Calculated properties

crystal & space group & functional & heat of formation [eV per atom] \\
\hline
PdPt$_2$Sn & P4/mmm & r2SCAN & -0.45 \\